First-principles data

amorphous InGaZnO4 of low density (4.75 g/cm³), O atom (bonded to 1 In and 2 Zn; 3.71 Å from the defect) at interstitial H (charge -1; as a hydroxyl; nearest metals Zn at 2.5 Å, Zn at 2.5 Å, Zn at 3.2 Å, Ga at 3.6 Å and In at 3.6 Å) by HSE06 on r2SCAN geometries (remark: such values missed their lab check; a learned potential made the glass; metals trap two of the electrons, and in HSE06 such forms are almost never as stable as charge +1) → oxygen-17 quadrupolar coupling C_Q 4.84 MHz